Calculated properties

the gas-phase dissociative ionization e⁻ + SeH(NHtBu) → SeH⁺ + NHtBu + 2 e⁻ was studied in PBE0-D3(BJ)//ωB97X-D3(BJ) (remark: not checked against measurements), where its thermochemical threshold Eth(0 K) equals 11.98 eV.

Within CCSD(T)//ωB97X-D3(BJ), the gas-phase dissociative electron attachment e⁻ + GeH(OMe)3 → Ge(OMe)3⁻ + H (remark: not checked against measurements) is found to have a thermochemical threshold Eth(0 K) of 1.00 eV.

the gas-phase dissociative electron attachment e⁻ + La(OH)(OiPr)2 → La(OiPr)2 + OH⁻ was studied in ωB97M-V//ωB97X-D3(BJ) (remark: not checked against measurements), where its thermochemical threshold Eth(0 K) equals 3.49 eV.

Within r²SCAN-D4//ωB97X-D3(BJ), the gas-phase dissociative electron attachment e⁻ + SeH(OSiMe3) → SeH⁻ + OSiMe3 (remark: not checked against measurements) is found to have a thermochemical threshold Eth(0 K) of 0.39 eV.

the gas-phase dissociative electron attachment e⁻ + GeMe3(NMe2) → GeMe2(NMe2) + CH3⁻ was studied in CCSD(T)//ωB97X-D3(BJ) (remark: not checked against measurements), where its thermochemical threshold Eth(0 K) equals 3.28 eV.

Within r²SCAN-D4//ωB97X-D3(BJ), the gas-phase dissociative electron attachment e⁻ + NbCl4(NHtBu) → NbCl4⁻ + NHtBu (remark: not checked against measurements) is found to have a thermochemical threshold Eth(0 K) of 0.22 eV.